trigonal Ti₃O (P-31c)
functional: r²SCAN
surface energy of the lowest termination of the easiest face: 1.75 J/m²
work function of the lowest termination of the easiest face: 4.58 eV

orthorhombic CsLaCdSe₃ (Cmcm)
functional: r2SCAN+rVV10
formation energy: -1.7 eV/atom

pyrochlore bismuth pyrotitanate
functional: HSE06
theoretical least direct gap: 3.92 eV
density: 7.63 g/cm³
energy above competing phases: 60 meV/atom
experimental value: band gap = 3.0 eV

tetragonal Sc₆Rh₅ (I4/mmm)
functional: r²SCAN
density: 6.87 g/cm³
energy above competing phases: 18 meV/atom
cohesive energy: 5.63 eV/atom
states at Fermi level: 0.30 per eV per atom

tetragonal Ga₂BiSb (I-42d)
functional: PBEsol
volume: 30 Å³/atom

tetragonal Ca₂AgO₂Br₂ (I4/mmm)
functional: r2SCAN+rVV10
formation energy: -1.9 eV/atom

monoclinic Dy₃Sc₂S₇ (C2/m)
functional: r²SCAN
density: 5.25 g/cm³
energy above competing phases: 7 meV/atom
states at Fermi level: 0.11 per eV per atom

cubic Mg₃ZnSe₄ (P-43m)
functional: r2SCAN+rVV10
electron mass in the lightest direction: 0.20 mₑ
electron mass in the heaviest direction: 0.20 mₑ
electrons' distance to the next band at their edge: 0.87 eV
electrons' least distance to the next band, among the states near their edge: 0.82 eV
distance from the electrons' edge to the other spin's: 0.00 eV
hole mass in the lightest direction: 1.13 mₑ